crystal & symmetry & system & method & smallest silicon–silicon separation at maximum stress between atoms that were neighbours at zero strain [Å] & maximum Si-Si distance at maximum stress among pairs that are neighbors at zero strain [Å] \\
\hline
silicon & #194 & hexagonal-diamond structure, in shear on (0001) along [2-1-10], other stresses relaxed & r2SCAN meta-GGA & 2.31 & 2.41 \\